First-principles data

When adsorption of CF2 on bare hexagonal La2O3(0001) (coverage 0.83 per nm², reacted: split into CO (with O from the surface, on La) and 2 × F (on La), 2 C-F bonds opened) is calculated with rev-vdW-DF2//r2SCAN+rVV10 (remark: not checked against measurements; other products may be lower), the reactive adsorption energy from the gas (negative if exothermic) is -4.26 eV.